Calculated properties

We ran DFT (LDA) on few-layer MoS2 (5 layers, AbA CaC AcA CbC BcB stacking order) (site letters run upward through the stack, cations lowercase and anions uppercase) (remark: not checked against measurements) and found that its spacing between the facing atomic planes of layers 1 and 2 (from the bottom) is 2.896 Å, its spacing between the facing atomic planes of layers 2 and 3 (from the bottom) is 2.929 Å, its spacing between the facing atomic planes of layers 3 and 4 (from the bottom) is 2.898 Å and its spacing between the facing atomic planes of layers 4 and 5 (from the bottom) is 2.925 Å.
When a 5-layer stack of WSe2 in AbA CaC AcA BaB AbA stacking (site letters run upward through the stack, cations lowercase and anions uppercase) is calculated with DFT (LDA) (remark: not checked against measurements), the spacing between the facing atomic planes of layers 1 and 2 (from the bottom) is 3.083 Å, the spacing between the facing atomic planes of layers 2 and 3 (from the bottom) is 3.073 Å, the spacing between the facing atomic planes of layers 3 and 4 (from the bottom) is 3.091 Å and the spacing between the facing atomic planes of layers 4 and 5 (from the bottom) is 3.066 Å.
We ran optB86b-vdW on a 4-layer stack of H-MoTe2 in AbA BcB CbC AcA stacking (site letters run upward through the stack, cations lowercase and anions uppercase) (remark: not checked against measurements) and found that its spacing between the facing atomic planes of layers 1 and 2 (from the bottom) is 3.448 Å, its spacing between the facing atomic planes of layers 2 and 3 (from the bottom) is 3.408 Å and its spacing between the facing atomic planes of layers 3 and 4 (from the bottom) is 3.448 Å.
We ran rev-vdW-DF2 on a 4-layer stack of WS2 in AbA BcB CaC BcB stacking (sites lettered from the bottom, anions in capitals) (remark: not checked against measurements) and found that its spacing between the facing atomic planes of layers 1 and 2 (from the bottom) is 3.051 Å, its spacing between the facing atomic planes of layers 2 and 3 (from the bottom) is 3.050 Å and its spacing between the facing atomic planes of layers 3 and 4 (from the bottom) is 3.051 Å.